Computed values

[optB88-vdW] LiC2HO2(010) slab (P-1), slab thickness = 14.1 Å: surface formation energy = 0.45 J/m2
[GGA-PBEsol] Cs2SiH2F4(010) slab (C2/m), slab thickness = 8.8 Å: surface formation energy = 0.37 J/m2
[HSE] Cs2TeCl4I2(101) slab (I4/mmm), slab thickness = 6.3 Å: surface formation energy = 0.04 J/m2
[GGA-PBEsol] Ti3TaMo8(001) slab (Immm), slab thickness = 4.8 Å: surface formation energy = 3.86 J/m2
[r²SCAN] CoPt3Ni3(010) slab (Imm2), slab thickness = 3.6 Å: surface formation energy = 2.17 J/m2
[r2SCAN+SOC] Sc2IrPt (P4/mmm), (110) surface, 4.5 Å film (remark: doubtful: it includes the strain energy of another functional's geometry): surface formation energy = 1.55 J/m2
[HSE] TaV5C6(010) slab (C2/m), slab thickness = 13.3 Å (remark: doubtful: it includes the strain energy of another functional's geometry): surface formation energy = 3.13 J/m2
[r²SCAN] SrTiN2(100) slab (P4/nmm), slab thickness = 5.8 Å: surface formation energy = 1.43 J/m2
[TM] Cs2PoI6(111) slab (Fm-3m), slab thickness = 6.8 Å: surface formation energy = 0.09 J/m2
[DFT-LDA] Ti2GeN(11-20) slab (R-3m), slab thickness = 7.5 Å (remark: doubtful: it includes the strain energy of another functional's geometry): surface formation energy = 2.21 J/m2
[GGA-PBEsol] Cu3In(100) slab (I4/mmm), slab thickness = 7.6 Å: surface formation energy = 1.37 J/m2
[GGA-PBEsol] YMnVSi2(100) slab (I-4m2), slab thickness = 3.8 Å (remark: doubtful): surface formation energy = 2.10 J/m2
[GGA-PBEsol] Fe3Co2Ni3(110) slab (P4mm), slab thickness = 5.2 Å: surface formation energy = 2.75 J/m2
[GGA-PBEsol] NiWP2(10-10) slab (P63/mmc), slab thickness = 14.4 Å: surface formation energy = 1.98 J/m2
[DFT-LDA] ScPd4As2(001) slab (P42/mnm), slab thickness = 6.0 Å (remark: doubtful: it includes the strain energy of another functional's geometry): surface formation energy = 1.54 J/m2
[r2SCAN+SOC] CaLa2P (R-3m), (11-20) surface, 4.0 Å film: surface formation energy = 0.80 J/m2